Computed values

crystal; space group; case; method; electron mass in HSE06 without spin-orbit coupling, in the lightest direction [mₑ]; electron mass in HSE06 without spin-orbit coupling, in the heaviest direction [mₑ]; assured density-of-states mass of the electrons in HSE06 without spin-orbit coupling [mₑ]; complexity factor of the electrons in HSE06 without spin-orbit coupling; assured complexity factor of the electrons in HSE06 without spin-orbit coupling; least vertical distance from the electrons' band to the next, near its edge, in HSE06 without spin-orbit coupling [eV]
Sb4TeS5; Pmn21; carriers: electrons; hybrid DFT (HSE06); 0.18; 7.56; 1.88; 7.9; 7.8; 0.00
sillenite-type Bi12TiO20; -; carriers: electrons; hybrid DFT (HSE06); 0.75; 0.75; 1.61; 3.1; 3.1; 0.00